Computed values

SevenNet-0 (machine-learned potential) gives Pd6NbSc (#123) an average volume per atom of 15.9 Å^3/atom. PET-OMat-S (machine-learned potential) predicts that Sn2Ge6SeS3Te4 (#6) has an average volume per atom of 26.3 Å^3/atom. DFT-r2SCAN predicts that Cu2Pt2Y (#139) has an average volume per atom of 17.2 Å^3/atom. PET-OMat-S (machine-learned potential) gives SnCd3S2Se2 (#25) an average volume per atom of 23.2 Å^3/atom. DFT-r2SCAN predicts that In2ZrHf3Mg2 (#69) has an average volume per atom of 21.4 Å^3/atom. vdW-DF2 predicts that HgCu2SiTe2S2 (#42) has an average volume per atom of 26.9 Å^3/atom. PET-MAD-S 1.6 (machine-learned potential) gives Mg3Lu3Ir2Au (P-62m) an average volume per atom of 19.9 Å^3/atom. DFT-r2SCAN gives Zr6C3N (#5) an average volume per atom of 15.5 Å^3/atom. SG4 predicts that Zr2TiSi2 (P4/mbm) has an average volume per atom of 17.3 Å^3/atom. DFT-PBEsol predicts that PbCa3Ge2O8 (#5) has an average volume per atom of 14.4 Å^3/atom. MACE-MPA-0 (machine-learned potential) predicts that MgZnSe2 (Cm) has an average volume per atom of 25.4 Å^3/atom. DFT-r2SCAN predicts that Al8Co4RhIr3 (#123) (remark: doubtful) has an average volume per atom of 12.5 Å^3/atom. DFT-r2SCAN gives barium germanate (#19) an average volume per atom of 17.1 Å^3/atom. SevenNet-l3i5+D3(BJ) (machine-learned potential) predicts that Ag4Ca4Te4ICl3 (#8) has an average volume per atom of 27.6 Å^3/atom. DFT-PBEsol predicts that Ni3PtFeMn (#99) has an average volume per atom of 11.8 Å^3/atom. SevenNet-0 (machine-learned potential) predicts that LiNaSeO4 (#82) has an average volume per atom of 15.6 Å^3/atom. DFT-r2SCAN predicts that Ca2Li8AsP3 (Pm) has an average volume per atom of 16.8 Å^3/atom. DFT-r2SCAN gives WTaTi (#156) an average volume per atom of 16.8 Å^3/atom. PET-OMat-S (machine-learned potential) gives InAu3Mg4 (#166) an average volume per atom of 19.1 Å^3/atom. MACE-MPA-0 (machine-learned potential) predicts that TiMn2Li2Se6 (#162) has an average volume per atom of 20.0 Å^3/atom. PET-MAD-S 1.6 (machine-learned potential) gives HfPtZn (Cmcm) an average volume per atom of 17.1 Å^3/atom. DFT-r2SCAN predicts that Al2La2Se (#166) has an average volume per atom of 27.0 Å^3/atom. DFT-PBEsol predicts that Ca2MgTl4Al2 (C2/m) has an average volume per atom of 24.7 Å^3/atom. DFT-PBEsol predicts that InCu2Ba (#166) has an average volume per atom of 24.2 Å^3/atom.